Crystal  Case  Functional  TS distance between the H and N atoms that become bonded [Å]  d(N–H) at the TS (bond cleaved) [Å]  d(Hf–N) at the TS (bond cleaved) [Å]  Minimum possible magnitude of the imaginary frequency at the saddle point [cm^-1]
NH2- and H-covered AlN(10-10), each outermost Al bearing one NH2 and each outermost N one H  reaction N-H* + N-Hf(NH2)3* → (N)2Hf(NH2)2* + NH3 (condensation; following N-H* + HfCl4 → N-HfCl3* + HCl and then N-HfCl3* + NH3 → N-HfCl2(NH2)* + HCl and then N-HfCl2(NH2)* + NH3 → N-HfCl(NH2)2* + HCl and then N-HfCl(NH2)2* + NH3 → N-Hf(NH2)3* + HCl; the grafted Hf is bonded to one NH and one NH2 of the surface), 0.93 nm² cell  r2SCAN+rVV10  1.36  1.28  2.18  1030